compound  method  remark  distance to the nearest C atom (at the easiest hop's saddle) [Å]  height above the clean surface's outermost atom (at the easiest hop's saddle) [Å]  Bader charge (at the easiest hop's saddle) [e]  magnitude of its Hirshfeld spin moment (at the easiest hop's saddle) [μB]
Pd_1 on clean TiC(100)  r2SCAN+rVV10  -  2.23  1.77  -0.05  0.00
isolated Ir adatom on Ir(111) with 0.25 ML C  r2SCAN+rVV10  the added element's arrangement is assumed  1.80  1.29  0.21  0.60